According to GGA-PBEsol, the band of the N-C stretch of CH2 bonded to C and N (mixed with the N-C stretch of CH3 bonded to N; the higher in wavenumber of 2 such; 3 modes per cell) at the reacting site after the step N-H* + Hf(NEtMe)4 → N-Hf(NEtMe)3* + HNEtMe on β-Si3N4(0001) with NH2 and NH coverages of 6.0 and 6.0 nm⁻² (cell covering 1.5 square nanometres) (remark: not checked against measurements; the product may have lower forms; rough, from few k-points) has an infrared intensity (per cell, summed over both in-plane directions) of 180 km/mol.